First-principles data

We ran transition-state theory on rev-vdW-DF2//r2SCAN+rVV10 on MoO2Cl2 adsorbed on a full inhibitor layer of pyrrole (bound by pyrrole + OH* → C4H4N* + H2O; 2.7 per nm²) on amorphous Al2O3 surface bearing 7.2 OH groups per nm² (1.11 nm² supercell) (remark: not checked against measurements; one patch of a glass that a learned potential made; the slab has a lower form; with estimated vibrations) and found that its Arrhenius E_a for molecular desorption at 400 °C is 0.97 eV, its base-10 logarithm of the rate constant for desorption of the intact molecule in s⁻¹ at 250 °C is 8.3, its base-10 logarithm of the rate constant for desorption of the intact molecule in s⁻¹ at 400 °C is 10.4 and its base-10 logarithm of the rate constant for desorption of the intact molecule in s⁻¹ at 550 °C is 11.8.
When RuCp2 adsorbed on hydroxylated monoclinic HfO2(-111), with 2.3 terminal OH, 2.3 bridging OH and 2.3 H2O per nm² (coverage 0.76 per nm², intact) is calculated with rev-vdW-DF2//r2SCAN+rVV10 (remark: not checked against measurements), the adsorption energy E_ads (negative = exothermic) is -0.60 eV.
We ran r²SCAN on one H substituting for O in amorphous In-Ga-Zn oxide (In:Ga:Zn = 1:4:1) (remark: a learned potential made the glass; not checked against measurements) and found that its reaction energy per H for filling the vacancy with H from H2(g), standard deviation over sites (q = 0 empty, q = +1 filled, E_F at CBM) is 0.36 eV and its reaction energy per H for filling the vacancy with H from H2(g), standard deviation over sites (q = +2 empty, q = +1 filled, E_F at CBM) is 0.37 eV.
We ran B3LYP-D4/C-PCM with no outer waters on [Hf(SO4)2(H2O)4](aq) (dodecahedral, singlet, ligand bound by 4 sulfuryl O; ligand, in any protonation state: sulfate) and found that its distance from the most positive H to its bonded O atom is 0.972 Å, its zero-point energy is 353.0 kJ/mol and its coordination number of Hf is 8.
We ran r2SCAN on r2SCAN+rVV10 geometries on a surface Zr atom (bonded to 6 O, and to O of the adsorbate; 1.6 Å below the adsorbate-free surface's top heavy atom) beside the adsorbed product of the step O-Hf(C5H5)(NMe2)2* + H2O → O-Hf(C5H5)(NMe2)(OH)* + HNMe2 (earlier: HfCp(NMe2)3 binds at O-H and loses NMe2 as HNMe2) on hydroxylated monoclinic ZrO2(-111) surface (4.5 bridging OH/nm²) (adsorbed at a surface density of 0.75 × 10¹⁴ per cm²) (remark: the product may have lower forms) and found that its Bader charge on Zr in the ground state is 2.66 e and its Bader atomic charge q(Zr) in the core-hole final state, hole charge counted is 2.71 e.
We ran B2GP-PLYP-D3(BJ)//ωB97X-D3(BJ) on the gas-phase ion-pair dissociation e⁻ + CF2Br2 → CFBr2⁺ + F⁻ + e⁻ (remark: not checked against measurements) and found that its 0 K thermochemical limit for the reaction is 9.34 eV.
When polar orthorhombic (Pca21) Hf0.5Zr0.5O2 with La on 3.12% of the cation sites, Ga on 3.12% of the cation sites and compensating vacancies on 1.56% of the O sites (stress-free, one quasi-random Hf15Zr15LaGaO63 cell) is calculated with r2SCAN+rVV10 (remark: not checked against measurements), the calculated bandgap (counting any defect levels) is 4.01 eV.
When CO adsorbed on dehydrated a-SiO2 with strained, exposed Si sites and a free OH density of 1.4 nm⁻² (coverage 0.69 per nm², reacted: its C on 1 O and 1 Si, inserted into a surface bond, and in the surface 1 Si-O bond opened) is calculated with rev-vdW-DF2//r2SCAN+rVV10 (remark: the same calculation in r2SCAN+rVV10 missed its lab check; one small patch, and a learned potential made the glass; the surface is metastable, as it has a lower form; other products may be lower), the reactive adsorption energy from the gas (negative if exothermic) is -0.64 eV.
We ran r2SCAN+rVV10//rev-vdW-DF2 on SiH3OC(CH3)(CHC(CH3)(O))/Mo(110) (remark: the same calculation in rev-vdW-DF2 missed its lab check on binding energies; a lower, chelated state may have been missed; some starts fell apart, so it may be short-lived) and found that its harmonic ΔG_ads at 200 °C, 10 Pa is -3.41 eV, its harmonic ΔG_ads at 300 °C, 10 Pa is -3.09 eV and its harmonic ΔG_ads at 400 °C, 10 Pa is -2.77 eV.
When CH4 on Al/Ni-terminated NiAl(110) in the presence of preadsorbed CH3 (5.3 × 10¹⁴ cm⁻²) (surface cell area 0.94 nm²) is calculated with rev-vdW-DF2, the internal C-H bond length of the adsorbate is 1.10 Å.
When the etch step (*Ge)2SiF2 + F(g) → (*Ge)SiF3 + *Ge• (F• breaking the Si-Ge back bond, from the Si side; once the site has reacted with 1 F2) on Si0.5Ge0.5(100) (2×1) reconstruction with one F on each atom of the dimers (four-coordinate silicon site, initial bond distances 1.58 and 1.59 Å to fluorine, 2.37 and 2.37 Å to germanium, 1.22 nm² cell) is calculated with rev-vdW-DF2//r2SCAN+rVV10 (remark: not checked against measurements; a structure isn't fully relaxed; its electronic state is in doubt; one random arrangement of the alloy), the reaction energy relative to the separated reactants is -4.45 eV.
When a shorted capacitor of tetragonal (P4mm) BaTiO3 (001) between Rh-ended RhAl(001) electrodes (16 cation planes thick, ending in TiO2 below and BaO above, CsCl-type RhAl strained to fit the film, abrupt single-domain model, polarized toward the top interface, reached by spontaneous reversal from the opposite polarity, planes counted from the interface that the polarization points away from) is calculated with r2SCAN+rVV10 (remark: not checked against measurements; the electrode is strained by up to 5.7%), the out-of-plane polar cation–anion displacement in cation layer 7 is 0.15 Å, the out-of-plane polar cation–anion displacement in cation layer 8 is 0.13 Å, the out-of-plane polar cation–anion displacement in cation layer 9 is 0.15 Å, the out-of-plane polar cation–anion displacement in cation layer 10 is 0.13 Å, the out-of-plane polar cation–anion displacement in cation layer 11 is 0.15 Å and the out-of-plane polar cation–anion displacement in cation layer 12 is 0.13 Å.